DD-RSH-CAM with spin-orbit coupling run on ScInS3 [Cmc21] finished: calculated DD-RSH-CAM direct–fundamental gap difference E_g,dir − E_g = 0.07 eV
r2SCAN+U run on V2MnSrNa2O8 [P21/c], Al_{i} defect (remark: with the framework broken) finished: binding energy (BE) of one additional Al atom = 0.33 eV